Computed values

At the transition-state theory on r2SCAN+rVV10 level, a Pb monomer on W(100) (remark: this method missed its lab check on barriers; the program warned about an electronic state; the slab's magnetism may be an artefact; the prefactor is assumed, and may be tenfold off) shows an exchange rate per path with a surface atom at 25 °C of 1.6e-18 s⁻¹, an exchange rate per path with a surface atom at 100 °C of 2e-12 s⁻¹, an exchange rate per path with a surface atom at 250 °C of 1.7e-05 s⁻¹ and an exchange rate per path with a surface atom at 400 °C of 0.12 s⁻¹.
According to transition-state theory on r2SCAN+rVV10, one Au atom adsorbed on the Cu(100) slab with an applied equibiaxial tensile strain of 1.5% (remark: not checked against measurements; the prefactor is assumed, and may be tenfold off) has an exchange rate per path with a surface atom at 25 °C of 0.083 s⁻¹, an exchange rate per path with a surface atom at 100 °C of 41 s⁻¹, an exchange rate per path with a surface atom at 250 °C of 48000 s⁻¹ and an exchange rate per path with a surface atom at 400 °C of 2.4e+06 s⁻¹.